Crystal  Theory  Remark  Result
P6<sub>3</sub>/mmc WSe<sub>2</sub> (0001) with a P-3m1 CaMg<sub>2</sub>Sb<sub>2</sub> (10-11) overlayer  r2SCAN+rVV10  -  work of separation 0.320 J/m²; shortest distance across 2.86 Å; interface dipole -0.0219 eV
Pnma Sb<sub>2</sub>S<sub>3</sub> (100) with a Fm-3m TiC (100) overlayer  r2SCAN+rVV10  this method failed a lab check: work of separation  work of separation 0.549 J/m²
R-3m B<sub>6</sub>As (0001) with a Fm-3m Au (111) overlayer  r2SCAN+rVV10  this method failed a lab check: work of separation  work of separation 2.78 J/m²
I-42m Cu<sub>2</sub>CdSiTe<sub>4</sub> (110) with a P6<sub>3</sub>/mmc Cr<sub>2</sub>AlC (0001) overlayer  r2SCAN+rVV10  this method failed a lab check: work of separation  work of separation 2.65 J/m²
Pnma SrNbO3(010) on P63/mmc MoSe2(0001)  r2SCAN+rVV10  this method failed a lab check: work of separation  work of separation 1.04 J/m²
Pt(111) on VN(110) (rock salt structure)  r2SCAN+rVV10  -  work of separation 3.51 J/m²; work of adhesion (at most twice the metal's surface energy) 3.51 J/m²; contact angle 47.8 degrees; spacing 2.05 Å
Fd-3m Fe3O4(100) on Fm-3m TiN(100)  r2SCAN+rVV10  -  work of separation 3.16 J/m²; shortest distance across 1.89 Å; contact potential 2.08 eV
C2/m As<sub>2</sub>Te<sub>3</sub> (201) with a P6<sub>3</sub>/mmc WS<sub>2</sub> (0001) overlayer  r2SCAN+rVV10  -  work of separation 0.236 J/m²; shortest distance across 3.40 Å; interface dipole 0.0879 eV